DFT results

According to DFT-HSE06, rhombohedral Ga5N4As (R3m) has a density of states within about 0.4 eV of the Fermi level of 0.065 states/eV per atom. At the DFT-HSE06 level, neutral cobalt on the aluminum site (Co_{Al}) in tetragonal intermetallic Zr2Co2Al (P4/mbm) (30 atoms/cell) shows a density of states within about 0.4 eV of the Fermi level of 0.435 states/eV per atom, a spin polarisation near the Fermi level of 19.15 %, a net spin moment of the cell of 12.1 μB and a largest spin moment on one atom of 1.944 μB. According to HISS, tetragonal intermetallic LaRhGa (P4/nmm) has a density of states within about 0.4 eV of the Fermi level of 0.546 states/eV per atom. According to BEEF-vdW, calcium substituting for yttrium (Ca_{Y}) in cubic intermetallic Y2IrNi (Fm-3m) (substitution level 1/16) has a density of states within about 0.4 eV of the Fermi level of 0.529 states/eV per atom. At the DFT-r2SCAN level, Ni substituting for Al (11-fold site) in ZrPdAl5 (P4/mmm) (1 in 20) shows a density of states within about 0.4 eV of the Fermi level of 0.298 states/eV per atom. According to DFT-r2SCAN, neutral aluminum on the arsenic site (Al_{As}) (site 3 of 4) in monoclinic In6AlP3As4 (Cm) (42 atoms/cell) has a density of states within about 0.4 eV of the Fermi level of 0.387 states/eV per atom. At the DFT-r2SCAN level, a neutral missing cobalt atom (V_{Co}) in cubic intermetallic FeCoNiAl (F-43m) (32 atoms/cell) shows a density of states within about 0.4 eV of the Fermi level of 0.570 states/eV per atom, a spin polarisation near the Fermi level of -51.98 % and a largest spin moment on one atom of 3.209 μB. At the r²SCAN+rVV10+SOC level, cobalt substituting for platinum (Co_{Pt}) (3-fold site) in rhombohedral platinum sulfide Pt2S3 (R-3m) (substitution level 1/12) shows a density of states within about 0.4 eV of the Fermi level of 0.245 states/eV per atom. According to DFT-PBEsol, monoclinic intermetallic Au3Sn2Bi (P21/m) has a density of states within about 0.4 eV of the Fermi level of 0.418 states/eV per atom, a shear modulus (Hill average) of 9.69 GPa, a Young's modulus (Hill average) of 28.00 GPa, a Poisson's ratio (Hill average) of 0.444, a longitudinal speed of sound in a polycrystal of 2.794 km/s and a transverse speed of sound in a polycrystal of 0.886 km/s. According to DFT-r2SCAN, cubic calcium copper oxide CaCu7O12 (Im-3) has a density of states within about 0.4 eV of the Fermi level of 0.413 states/eV per atom. At the MGGAC level, bismuth substituting for lead (Bi_{Pb}) in cubic yttrium lead carbide Y3PbC (Pm-3m) (substitution level 1/8) shows a density of states within about 0.4 eV of the Fermi level of 0.448 states/eV per atom. According to DFT-HSE06, YSc3CNS2 (C2/m) has a density of states within about 0.4 eV of the Fermi level of 0.217 states/eV per atom and an energy of mixing from Y4CNS2 and Sc4CNS2 in the P2/m structure of 42.03 meV/atom.